Computed values

monoclinic Y2O2(O2) (P2_1/c); r²SCAN; atomic volume: 12.9 Å³/atom